We ran r²SCAN+rVV10 on a slab model of the orthorhombic Pca21 ZrO2 (011) surface (free-standing, 8 cation layers) (polar axis: c, cell: 1x2 (76 Å²), adsorbates: OH⁻ (positive face) and H⁺ (negative face), pairs per cell: 1) (remark: not checked against measurements) and found that its parent-crystal ΔE vs. bulk monoclinic (P21/c) is 34.8 meV per cation.
When a substrate-free HfO2 film 6 cation layers thick, cut parallel to the (001) plane of the tetragonal P42/nmc crystal (3.6 × 3.6 × 5.2 Å cell setting, each surface with 1 × (2 N in place of 3 O) per 25 Å² cell) is calculated with LDA on r²SCAN+rVV10 geometries (remark: not checked against measurements), the parent-crystal ΔE vs. bulk monoclinic (P21/c) is 114.6 meV per cation.
We ran one-shot HSE06 on r²SCAN+rVV10 orbitals and geometries on a slab model of the orthorhombic Pca21 Hf0.5Zr0.5O2 (101) surface (free-standing, 4 cation layers) ([001] polar axis, Hf and Zr on alternating atomic planes, pristine surfaces) (remark: not checked against measurements) and found that its parent-crystal ΔE vs. bulk monoclinic (P21/c) is 66.1 meV per cation.